Calculated properties

HSE06 run on monoclinic ZrO2 in P21/c, C on O's site next to Si on Zr's site, charge +1, spin 1/2, on the O site with 4 Zr at a mean 2.21 Å, about C1 symmetry, nucleus: Zr with 7 O at 2.02 to 2.31 Å, 3.21 Å from the atom with the most spin (remark: this charge is never the stable one; the isotropic part is numerically unsure by about 3 MHz; the isotropic part lacks core polarization) finished: ⁹¹Zr Fermi contact term A_iso = -9.55 MHz